- InAl7P4As4 (space group Pm): AK13 calculated largest energy gap near the Fermi level 2.579 eV, calculated HOMO-LUMO gap 2.579 eV
- YScAgCu (space group P4mm), Li atom occupying a Cu lattice site (Li_{Cu}), 1 in 8: r2SCAN+SOC (remark: doubtful: it includes the strain energy of another functional's geometry) substitution energy E_sub 0.8 eV
- Sr2CuSi (space group R3m), (11-20) face, 4.2 Å film: PBEsol workfunction 2.8 eV
- Ti2Pd3 (space group Cmcm), (010) face, 7.0 Å film: HSE06 workfunction 4.2 eV
- dinickel silicide (space group Pmmn), neutral Si on the Ni site (Si_{Ni}) (13-fold site), 36-atom cell: HSE03 N(E) within ~0.4 eV of E_F 0.242 states/eV per atom
- Ba2FeTaO6 (space group Fm-3m), Ni substituting for Fe, 1 in 4: HSE06 (remark: not the ground state; doubtful: it includes the strain energy of another functional's geometry) substitution energy E_sub 2.7 eV
- Li3YAs2 (space group P-3m1): PET-MAD-S 1.6 (machine-learned potential) ΔH_f -1.2 eV/atom
- Ni2Cu (space group C2/c), (010) face, 8.6 Å film: r2SCAN N(E) within ~0.2 eV of E_F 1.143 states/eV per atom, spin polarization P close to the Fermi level -71.03 %, maximum local spin moment 0.828 μB
- Zr4NiCu (space group I422), Ta atom occupying a Zr lattice site (Ta_{Zr}), 1 in 16: r2SCAN+SOC (remark: doubtful: it includes the strain energy of another functional's geometry) substitution energy E_sub 0.4 eV
- ScPtAgIn (space group F-43m), (110) surface, 7.0 Å film: HSE06 (remark: doubtful: it includes the strain energy of another functional's geometry) surface formation energy 1.1 J/m^2
- Co3Cu3S8 (space group R-3m), neutral Cu on the Co site (Cu_{Co}), 28-atom cell, from the pure elements: r2SCAN E_form 1.6 eV
- tantalum (space group P63/mmc), (0001) face, 13.7 Å film: r2SCAN mean NN distance 2.784 Å, distance between the top and bottom atomic planes of the slab 13.04 Å, shortest nearest-neighbor distance 2.668 Å
- ZrTiO4 (space group I41md), (110) surface, 4.7 Å film: HSE06 electron affinity χ 3.3 eV
- W3Mo (space group P4/mmm), neutral C interstitial, 32-atom cell, from the pure elements: PBEsol E_form 1.8 eV
- Sc4STe5 (space group C2/m): HSE03 calculated bandgap 0.0 eV
- Ag4Sn (space group I4/m): HSE06 N(E) within ~0.2 eV of E_F 0.224 states/eV per atom